Simulation summary

* IrPtSn4 (P4/mmm): r²SCAN lowest optical phonon at the zone centre (negative if imaginary) 86.20 cm⁻¹
* trigonal TlCdRhCl6 (P312), under biaxial strain of -0.5% in the (10-10) plane: r²SCAN lowest optical phonon at the zone centre (negative if imaginary) 31.54 cm⁻¹
* monoclinic TiSeTe (C2/m), keeping the HfSeTe lattice: rVV10 lowest optical phonon at the zone centre (negative if imaginary) 59.05 cm⁻¹
* rhombohedral Ta2Mo3 (R-3m), keeping the V2Mo3 lattice: PET-OMat-S (machine-learned potential) lowest optical phonon at the zone centre (negative if imaginary) 179.2 cm⁻¹
* Ti3Rh2Ag (P4/mmm): MACE-MPA-0 (machine-learned potential) lowest optical phonon at the zone centre (negative if imaginary) 71.03 cm⁻¹
* tetragonal KF2 (I4/mmm): GGA-PBEsol lowest optical phonon at the zone centre (negative if imaginary) -104.0 cm⁻¹
* L12 Ni3Pd (Pm-3m): EAM (force field) lowest optical phonon at the zone centre (negative if imaginary) 160.1 cm⁻¹
* trigonal Ir2Ni (P-3m1), +2% [11-20] uniaxial strain: r²SCAN lowest optical phonon at the zone centre (negative if imaginary) 92.14 cm⁻¹